Formula & Symmetry & Case & Functional & Remark & Result \\
\hline
ZnRu$_{4}$Ni$_{2}$Hf & No. 38 & under biaxial strain of -2.25% in the (001) plane, other dimensions fixed & r2SCAN & - & mean distance to the nearest neighbour 2.529 Å; shortest distance from Hf to its first shell of neighbours 2.579 Å; longest distance from Hf to its first shell of neighbours 2.708 Å \\
Ge3 S4 Se1 Te1 & - & 2D sheet & r2SCAN & - & mean distance to the nearest neighbour 2.444 Å; height between the outermost atoms 3.247 Å; lattice constant a 6.110 Å; lattice constant b 10.58 Å; mean distance from the Ge site to its 6 nearest neighbours 2.499 Å \\
Bi$_{2}$GaTi$_{3}$Zr$_{3}$ & No. 189 & under biaxial strain of +2.4% in the (0001) plane, other dimensions fixed & r2SCAN & - & mean distance to the nearest neighbour 2.798 Å; shortest distance from Bi to its first shell of neighbours 2.999 Å; longest distance from Bi to its first shell of neighbours 3.073 Å \\
PdWSi & No. 62 & cell parameters taken from TiPdSi & PBEsol & - & mean distance to the nearest neighbour 2.422 Å; mean distance from the W site to its 15 nearest neighbours 2.928 Å \\
CuBaTe$_{2}$ & No. 129 & under biaxial strain of +1% in the (001) plane, other dimensions fixed & r2SCAN & - & mean distance to the nearest neighbour 2.846 Å; shortest distance from Cu to its first shell of neighbours 2.559 Å; longest distance from Cu to its first shell of neighbours 2.729 Å \\
rutile RuO$_{2}$ & - & [110]–[001] shear strain: +1.5% & r2SCAN & - & mean distance to the nearest neighbour 1.936 Å; shortest distance from O to its first shell of neighbours 1.936 Å; longest distance from O to its first shell of neighbours 1.992 Å \\
AuFe$_{4}$Mo & No. 216 & under biaxial strain of +2% in the (001) plane, other dimensions fixed & PBEsol & doubtful & mean distance to the nearest neighbour 2.500 Å; shortest distance from Au to its first shell of neighbours 2.770 Å; longest distance from Au to its first shell of neighbours 2.916 Å \\
MgHg2ZnTe4 & Pmm2 & -3% uniaxial strain along [001], other dimensions held & HSE06 & - & mean distance to the nearest neighbour 2.712 Å; shortest distance from Te to its first shell of neighbours 2.640 Å; longest distance from Te to its first shell of neighbours 2.815 Å \\